Computed values

At the HSE06 on r²SCAN geometries level, an O atom (bonded to 3 In and 1 Zn; 3.17 Å from the defect) at interstitial H (charge -1; as a hydroxyl; nearest metals Zn at 2.2 Å, Ga at 2.2 Å, Ga at 2.6 Å, Zn at 2.8 Å and In at 3.1 Å) in InGaZnO4 in the amorphous phase (remark: such values missed their lab check; a learned potential made the glass; metals trap two of the electrons, and in HSE06 such forms are almost never as stable as charge +1; includes a lasting rearrangement of the glass; the sign means little, as η is near 1) shows a C_Q(¹⁷O) of 4.11 MHz.